Q: What does r2SCAN give for a film of niobium on silicon(001)?
A: The interfacial energy per unit area (γ_int) is -0.59 J m⁻².

Q: What does r2SCAN give for a film of niobium monoxide on 3C-SiC(110)?
A: The interfacial energy per unit area (γ_int) is 0.37 J m⁻².

Q: What does r2SCAN give for a film of HfNi2Ga on In2AsP(001)?
A: The interfacial energy per unit area (γ_int) is 0.40 J m⁻².

Q: What does r2SCAN give for Au3Cu on InP(001)?
A: The interfacial energy per unit area (γ_int) is 0.57 J m⁻².

Q: What does r2SCAN give for a film of dicopper antimonide on diamond(110)?
A: The interfacial energy per unit area (γ_int) is 4.28 J m⁻².

Q: What does r2SCAN give for a film of platinum on AlGaN2(10-10)?
A: The interfacial energy per unit area (γ_int) is 0.82 J m⁻².

Task: estimate the r2SCAN result for Ni2In3 on ZnO(10-10).
Answer: interfacial energy per unit area (γ_int) 1.14 J m⁻²

Task: estimate the r2SCAN result for YAs on InP(110).
Answer: interfacial energy per unit area (γ_int) -0.40 J m⁻²